When an atomically thin sheet of In2SSe in R3m (N = 2 layers) is calculated with PBE+D3(BJ), the mean distance to the closest neighbouring atom is 2.599 angstrom, the thickness excluding van der Waals radii is 13.48 angstrom and the average interlayer distance d is 8.207 angstrom.